## α-quartz SiO2 in P3221, Cr on Si's site, charge -1, spin 3/2, about C2 symmetry, nucleus: Cr with 4 O at 1.83 to 1.85 Å, part of the defect and with the most spin
PBEsol on HSE06 geometries results
remark: not checked against measurements
C$_Q$(⁵³Cr): 32.8 MHz

## diamond cubic Si, Cr-Al pair (Cr$_{i}$–Al$_{Si}$), charge +1, spin 2, about Cs symmetry, nucleus: Cr with 1 Al at 2.48 Å and 9 Si at 2.53 to 2.83 Å, part of the defect and with the most spin
HSE06 hybrid DFT results
remark: not checked against measurements
C$_Q$(⁵³Cr): 18.0 MHz
η$_{EFG}$: 0.21

## beta-Ga$_2$O$_3$ in C2/m, Cr substituting for Ga, charge 0, spin 3/2, on the Ga site with 6 O at a mean 2.00 Å, about Cs symmetry, nucleus: Cr with 6 O at 1.96 to 2.04 Å, part of the defect and with the most spin
PBEsol on HSE06 geometries results
remark: not checked against measurements; the sign means little, as η is near 1
C$_Q$(⁵³Cr): 4.86 MHz

## hexagonal GaN, Cr substituting for Ga, charge +1, spin 1, about C3v symmetry, nucleus: Cr with 4 N at 1.87 to 1.88 Å, part of the defect and with the most spin
HSE06 hybrid DFT results
remark: not checked against measurements
C$_Q$(⁵³Cr): -0.81 MHz
η$_{EFG}$: 0.00

## monoclinic HfO$_2$, Cr substituting for Hf, charge +1, spin 1/2, about C1 symmetry, nucleus: Cr with 6 O at 1.64 to 2.22 Å, part of the defect and with the most spin
HSE06 hybrid DFT results
remark: not checked against measurements
C$_Q$(⁵³Cr): -29.9 MHz
η$_{EFG}$: 0.27

## β-Si$_3$N$_4$, Cr substituting for Si, charge -1, spin 3/2, about Cs symmetry, nucleus: Cr with 4 N at 1.89 to 1.91 Å, part of the defect and with the most spin
HSE06 hybrid DFT results
remark: not checked against measurements; the sign means little, as η is near 1
C$_Q$(⁵³Cr): 32.3 MHz
η$_{EFG}$: 0.93

## InGaZnO$_4$ in P2/m, Cr substituting for Ga, Ga and Zn ordered in rows, charge +1, spin 1, about Cs symmetry, nucleus: Cr with 5 O at 1.75 to 2.09 Å, part of the defect and with the most spin
PBEsol on HSE06 geometries results
remark: not checked against measurements
C$_Q$(⁵³Cr): 27.6 MHz